Calculated properties

compound & case & method & remark & oxygen 1s core-level binding energy minus its mean value in the film without defects [eV] \\
\hline
low-density a-InGaZnO4 (ρ = 5.24 g/cm³) & O atom (of a hydroxyl; neighbours Ga at 1.93 Å (which has 4 O), In at 2.36 Å (6 O), Zn at 2.44 Å (5 O); H at 0.967 Å; 0.97 Å from the defect) at interstitial H (charge +1; as a hydroxyl; nearest metals Ga at 2.5 Å, Zn at 2.7 Å, In at 2.9 Å, Ga at 3.0 Å and In at 3.0 Å) & LAK ΔSCF on r2SCAN geometries & a learned potential made the glass; without the cell's charged background, about 0.2 eV higher per unit of positive charge & 2.18 \\